DFT results

Li3Ca2PN4 (P-3m1); a fit to the RPA's screening (on r²SCAN's bands); screening parameter μ: 1.36 Å⁻¹
AgBiS2 (P3121); a fit to the RPA's screening (on r²SCAN's bands); screening parameter μ: 1.27 Å⁻¹
Cs6TlPb5Br18 (P-1); a fit to the RPA's screening (on r²SCAN's bands); screening parameter μ: 1.07 Å⁻¹
CsAgHfSe2S (P21/m); a fit to the RPA's screening (on r²SCAN's bands); screening parameter μ: 1.23 Å⁻¹